DFT results

When the (10-10) facet of Zr3CN2 (space group No. 164) (slab thickness = 11.3 Å) is calculated with optB88-vdW (remark: doubtful: it includes the strain energy of another functional's geometry), the surface energy is 2.96 J/m².
We ran LAK on the (010) facet of Sn2MgO3 (space group No. 11) (slab thickness = 4.0 Å) (remark: doubtful: it includes the strain energy of another functional's geometry) and found that its surface energy is 0.37 J/m².
When the (010) facet of TaTiSi2 (space group No. 71) (slab thickness = 9.1 Å) is calculated with MACE-MPA-0 (machine-learned potential), the surface energy is 1.25 J/m².
We ran DFT-PBE on the (11-20) facet of AlIn2Sb2As (space group No. 156) (slab thickness = 6.6 Å) (remark: doubtful: it includes the strain energy of another functional's geometry) and found that its surface energy is 0.47 J/m².
When the (100) facet of Ti3CN2 (space group No. 11) (slab thickness = 10.5 Å) is calculated with DFT (LDA) (remark: doubtful: it includes the strain energy of another functional's geometry), the surface energy is 3.51 J/m².
We ran MEAM (force field) on the (101) surface of Pt3Al (space group I4/mcm) (8.9 Å film) (remark: doubtful) and found that its surface energy is 1.77 J/m².
We ran DFT-PBEsol on the (100) facet of Zr2SiGe (space group No. 31) (slab thickness = 9.6 Å) and found that its surface energy is 1.87 J/m².
When the (100) facet of SnCuAg2 (space group No. 31) (slab thickness = 9.2 Å) is calculated with DFT-r2SCAN (remark: doubtful: it includes the strain energy of another functional's geometry), the surface energy is 0.68 J/m².
We ran MEAM (force field) on the (10-11) facet of Cu4Pt (space group No. 166) (slab thickness = 9.0 Å) and found that its surface energy is 1.44 J/m².
We ran AM05 on the (010) surface of monoclinic NaOH (space group P21/m) (10.1 Å film) (remark: doubtful) and found that its surface energy is 0.41 J/m².
When the (010) surface of CoAgSn2 (space group Pmn21) (6.9 Å film) is calculated with PET-OMat-S (machine-learned potential), the surface energy is 0.51 J/m².
We ran AM05 on the (10-10) facet of wurtzite AlP (space group No. 186) (slab thickness = 6.7 Å) (remark: doubtful: it includes the strain energy of another functional's geometry) and found that its surface energy is 0.77 J/m².
When the (11-20) facet of alpha-AlH3 (slab thickness = 4.5 Å) is calculated with PET-MAD-S 1.6 (machine-learned potential), the surface energy is 0.65 J/m².
When the (11-20) facet of GaBP2 (space group No. 156) (slab thickness = 3.5 Å) is calculated with PET-MAD-S 1.6 (machine-learned potential), the surface energy is 0.54 J/m².
We ran PET-OMAD-S (machine-learned potential) on the (0001) surface of Zr3Al (space group P63/mmc) (5.0 Å film) and found that its surface energy is 1.57 J/m².
When the (100) facet of InSc4N5 (space group No. 12) (slab thickness = 4.6 Å) is calculated with DFT-PBEsol, the surface energy is 3.37 J/m².
We ran PET-MAD-S 1.6 (machine-learned potential) on the (100) facet of o-HfO2 (space group No. 29) (slab thickness = 7.8 Å) and found that its surface energy is 1.49 J/m².
We ran DFT (LDA) on the (010) facet of GeSnO4 (space group No. 65) (slab thickness = 10.0 Å) (remark: doubtful: it includes the strain energy of another functional's geometry) and found that its surface energy is 1.41 J/m².
When the (11-20) facet of HfBaN2 (space group No. 160) (slab thickness = 5.5 Å) is calculated with DFT-PBEsol, the surface energy is 0.98 J/m².
When the (11-20) facet of Ge3Si2C (space group No. 156) (slab thickness = 5.6 Å) is calculated with PBE+D3(BJ) (remark: doubtful: it includes the strain energy of another functional's geometry), the surface energy is 0.97 J/m².
We ran revPBE on the (110) facet of L10 GaTi (slab thickness = 3.9 Å) (remark: doubtful: it includes the strain energy of another functional's geometry) and found that its surface energy is 1.40 J/m².
When the (11-20) surface of Zr4C3N (space group R-3m) (8.3 Å film) is calculated with PET-OMAD-S (machine-learned potential), the surface energy is 3.35 J/m².
When the (100) facet of MoW2Si6 (space group No. 12) (slab thickness = 11.8 Å) is calculated with DFT-PBEsol, the surface energy is 2.76 J/m².
When the (001) facet of B1 CsCl (slab thickness = 3.4 Å) is calculated with MACE-MPA-0 (machine-learned potential), the surface energy is 0.13 J/m².